1. HfZn₃ [No. 63]: r2SCAN bulk modulus 115 GPa
2. Ti2TaMn3Ge3 [Amm2]: PBEsol bulk modulus 194 GPa
3. Nb2Mo2O11 [Cm]: r2SCAN bulk modulus 135 GPa
4. Ag₂HgGeTe₄ [No. 82]: r²SCAN+rVV10 bulk modulus 46 GPa
5. LuYMnAl₃ [No. 186]: r2SCAN bulk modulus 82 GPa
6. SrAuSb [No. 187]: r²SCAN+rVV10 bulk modulus 57 GPa
7. MoRh₈ [No. 139]: r2SCAN bulk modulus 283 GPa
8. Ti8TaTlSi2C6 [P-3m1]: r2SCAN bulk modulus 185 GPa
9. Fe₇O₈ [No. 2]: r²SCAN+U bulk modulus 156 GPa
10. MnAl₃ [No. 221]: r2SCAN bulk modulus 93 GPa
11. Ti₄Fe₃RuRh₃Sn₄ [No. 215]: r2SCAN bulk modulus 158 GPa
12. InOsO4 [P-421m]: r2SCAN bulk modulus 220 GPa
13. LaRhAl₄Si₂ [No. 107]: r2SCAN bulk modulus 100 GPa
14. BeZnSnAs₂Po [No. 156]: r²SCAN+rVV10 bulk modulus 58 GPa
15. vanadium(III) nitride [No. 194]: r2SCAN bulk modulus 348 GPa [experiment: VN (B1, Fm-3m): bulk modulus 268 GPa (film on MgO substrate)]
16. ordered Mg₀.₅Cd₀.₅As₄ [No. 2]: r²SCAN+rVV10 bulk modulus 53 GPa